{"formula": "α-alumina", "case": "substitutional Pt on the Al site (PtAl), charge -2, spin 1/2, about C1 symmetry, nucleus: O with 3 Al at 1.76 to 1.89 Å and 1 Pt at 2.02 Å, 2.02 Å from the atom with the most spin", "xc": "HSE", "remark": "this charge is never the stable one", "oxygen-17 hyperfine interaction tensor eigenvalue closest to zero [MHz]": -0.07, "¹⁷O principal hyperfine coupling constant (middle by magnitude) [MHz]": -0.91, "¹⁷O principal hyperfine coupling constant (largest in magnitude) [MHz]": -19.0, "core contribution to the ¹⁷O Fermi contact term [MHz]": 3.81}
{"formula": "monoclinic hafnium oxide", "case": "complex formed by substitutional S on the O site and substitutional Zr on the Hf site (SO–ZrHf), charge +1, spin 1/2, on the O site with 3 Hf at a mean 2.08 Å, about C1 symmetry, nucleus: O with 3 Hf at 2.16 to 2.27 Å and 1 Zr at 2.23 Å, 2.82 Å from the atom with the most spin", "xc": "HSE", "remark": "this charge is never the stable one", "oxygen-17 hyperfine interaction tensor eigenvalue closest to zero [MHz]": -9.78, "¹⁷O principal hyperfine coupling constant (middle by magnitude) [MHz]": -9.83, "¹⁷O principal hyperfine coupling constant (largest in magnitude) [MHz]": -32.7, "core contribution to the ¹⁷O Fermi contact term [MHz]": 6.22}